Computed values

| Formula | Space group | Case | Functional | Remark | Result |
|---|---|---|---|---|---|
| AuMn$_2$C | R$\bar{3}$m | $\mathrm{Li_{Au}}$ center, doped with 25% lithium | DFT-PBEsol | - | electronic density of states near the Fermi level (within about 0.4 eV) 0.738 states/eV per atom; DOS spin polarization near E$_F$ -4.15 %; net spin magnetic moment per cell 17.86 Bohr magnetons; maximum site-projected spin moment 2.294 Bohr magnetons |
| K$_3$Sb$_2$ | C2/c | $\mathrm{Ca_{K}}$ center (14-fold site), on 1 of 18 sublattice sites | DFT-HSE06 | doubtful: the average over energy may be far from the value at the Fermi level itself, and can even change the other way | electronic density of states near the Fermi level (within about 0.4 eV) 0.524 states/eV per atom |
| TiCoSi | P4/nmm | neutral Ti-on-Si antisite, 24-atom cell | HSEsol | - | electronic density of states near the Fermi level (within about 0.4 eV) 0.510 states/eV per atom |
| Sn$_2$Co$_4$ScGe$_4$ | I$\bar{4}$2m | - | DFT-PBEsol | - | electronic density of states near the Fermi level (within about 0.4 eV) 0.543 states/eV per atom; isotropic shear modulus μ (Hill approximation) 63.48 GPa; E$_{VRH}$ 165.2 GPa; second-order elastic constant C$_{11}$ 250.8 GPa; second-order elastic constant C$_{12}$ 63.97 GPa; second-order elastic constant C$_{13}$ 96.35 GPa |
| AlCuCaBa | R3m | $\mathrm{In_{Al}}$ center, on 1 of 7 sublattice sites | DFT-PBEsol | - | electronic density of states near the Fermi level (within about 0.4 eV) 0.915 states/eV per atom |
| Y$_3$LaCa$_3$Te$_8$ | R$\bar{3}$m | neutral $\mathrm{Te_{Ca}}$ center, 30-site supercell | DFT-HSE06 | doubtful: the cell, or its vacuum, may be too small for this result | electronic density of states near the Fermi level (within about 0.4 eV) 0.214 states/eV per atom |
| AlB2-type YB$_2$ | P6/mmm | $\mathrm{Pd_{Y}}$ center, on 1 of 18 sublattice sites | AM05 | - | electronic density of states near the Fermi level (within about 0.4 eV) 0.330 states/eV per atom |
| Heusler AlCo$_2$Nb | - | $\mathrm{Ge_{Al}}$ center, on 1 of 8 sublattice sites | DFT-PBEsol | - | electronic density of states near the Fermi level (within about 0.4 eV) 0.555 states/eV per atom; net spin magnetic moment per cell 16.79 Bohr magnetons; maximum site-projected spin moment 1.060 Bohr magnetons |
| Al$_2$Nb$_7$HfC$_6$ | P3m1 | $\mathrm{Hg_{Al}}$ center (next to 6 Al and 6 Nb), doped with 25% mercury | OFR2 | - | electronic density of states near the Fermi level (within about 0.4 eV) 0.281 states/eV per atom |
| δ-Ni$_2$Al$_3$ | P$\bar{3}$m1 | $\mathrm{Cr_{Al}}$ center (6-fold site), on 1 of 18 sublattice sites | mBEEF | - | electronic density of states near the Fermi level (within about 0.4 eV) 0.342 states/eV per atom; DOS spin polarization near E$_F$ 12.87 %; net spin magnetic moment per cell 3.735 Bohr magnetons; maximum site-projected spin moment 3.415 Bohr magnetons |
| Al$_4$RuTaTi$_2$ | Pmm2 | - | mBEEF | - | electronic density of states near the Fermi level (within about 0.4 eV) 0.637 states/eV per atom |
| NiIr$_9$Ti$_2$ | P4/mmm | neutral $\mathrm{V_{Ni}}$ center, 48-site supercell | optB88-vdW | - | electronic density of states near the Fermi level (within about 0.4 eV) 0.929 states/eV per atom |
| Fe$_{13}$Ge$_3$ | Pm$\bar{3}$m | $\mathrm{Bi_{Ge}}$ center, on 1 of 6 sublattice sites | r2SCAN+rVV10 | - | electronic density of states near the Fermi level (within about 0.4 eV) 0.643 states/eV per atom; DOS spin polarization near E$_F$ -43.69 %; maximum site-projected spin moment 2.881 Bohr magnetons |
| IrRu$_5$W$_2$ | I4/mmm | neutral $\mathrm{V_{Ru}}$ center (next to 8 Ru and 4 W), 32-site supercell | DFT-r2SCAN | - | electronic density of states near the Fermi level (within about 0.4 eV) 0.781 states/eV per atom |
| AgLaMg$_2$ | F$\bar{4}$3m | $\mathrm{Sr_{La}}$ center, on 1 of 8 sublattice sites | SOGGA | - | electronic density of states near the Fermi level (within about 0.4 eV) 0.606 states/eV per atom |
| Hf4Ru7Ge6 | Im-3m | - | SG4 | - | electronic density of states near the Fermi level (within about 0.4 eV) 0.572 states/eV per atom |
| Ca2Ni4PAs3 | P-4m2 | Se substituting for P, 1 in 4 | DFT (LDA) | - | electronic density of states near the Fermi level (within about 0.4 eV) 0.581 states/eV per atom |
| Ga7AlN5As3 | P1 | P substituting for N (site 3 of 5), 1 in 10 | WC | - | electronic density of states near the Fermi level (within about 0.4 eV) 0.085 states/eV per atom |
| Sr2PtCu3As4 | P-4m2 | Pb substituting for As (site 2 of 3), 6.25% Pb | DFT-PBEsol | - | electronic density of states near the Fermi level (within about 0.4 eV) 0.367 states/eV per atom |
| Ba4SrSn3O12 | Im-3m | - | DFT-r2SCAN | - | electronic density of states near the Fermi level (within about 0.4 eV) 0.771 states/eV per atom |
| Sn$_3$Pd$_{12}$Ca | P4/mmm | - | DFT-r2SCAN | - | electronic density of states near the Fermi level (within about 0.4 eV) 0.495 states/eV per atom |
| AlRu$_6$Zr$_5$ | Immm | neutral $\mathrm{Ru_{Zr}}$ center (site 3 of 3), 24-site supercell | DFT (LDA) | - | electronic density of states near the Fermi level (within about 0.4 eV) 0.550 states/eV per atom |
| PdTa$_2$Se$_6$ | C2/m | neutral $\mathrm{Pd_{Se}}$ center (site 3 of 3), 27-site supercell | rVV10 | - | electronic density of states near the Fermi level (within about 0.4 eV) 0.248 states/eV per atom |
| AlPd$_2$ScSr | I$\bar{4}$m2 | $\mathrm{Sn_{Al}}$ center, on 1 of 5 sublattice sites | r2SCAN+SOC | - | electronic density of states near the Fermi level (within about 0.4 eV) 0.675 states/eV per atom |
| Rh$_7$MoNb$_8$ | Cmmm | far configuration | HISS | - | electronic density of states near the Fermi level (within about 0.4 eV) 0.582 states/eV per atom |
| Fe$_3$CrNb$_2$ | R$\bar{3}$m | $\mathrm{Sb_{Cr}}$ center, on 1 of 4 sublattice sites | DFT-PBEsol | - | electronic density of states near the Fermi level (within about 0.4 eV) 1.268 states/eV per atom; DOS spin polarization near E$_F$ -12.55 %; net spin magnetic moment per cell 7.007 Bohr magnetons; maximum site-projected spin moment 0.857 Bohr magnetons |
| ScZrRuIr | F-43m | W substituting for Sc, 1 in 8 | r2SCAN+SOC | - | electronic density of states near the Fermi level (within about 0.4 eV) 0.567 states/eV per atom |
| Al$_2$Ti$_6$N | P$\bar{3}$m1 | $\mathrm{Ge_{Al}}$ center, on 1 of 6 sublattice sites | DFT (LDA) | - | electronic density of states near the Fermi level (within about 0.4 eV) 1.018 states/eV per atom |
| Fe$_2$NbZrP$_2$ | Pmn2$_1$ | - | DFT-r2SCAN | - | electronic density of states near the Fermi level (within about 0.4 eV) 0.585 states/eV per atom |
| Hg$_3$MnSe$_4$ | P$\bar{4}$3m | - | DFT-r2SCAN | - | electronic density of states near the Fermi level (within about 0.4 eV) 0.049 states/eV per atom; DOS spin polarization near E$_F$ 85.84 %; maximum site-projected spin moment 4.373 Bohr magnetons |
| D022 Al$_3$Ta | - | - | vdW-DF2 | - | electronic density of states near the Fermi level (within about 0.4 eV) 0.185 states/eV per atom |
| GaZnMg$_6$ | Fmmm | $\mathrm{Sn_{Mg}}$ center (next to 2 Ga, 8 Mg and 2 Zn), on 1 of 24 sublattice sites | DFT-PBEsol | doubtful: it relaxed to a cell whose proportions differ from the given one's by over 8% | electronic density of states near the Fermi level (within about 0.4 eV) 0.393 states/eV per atom |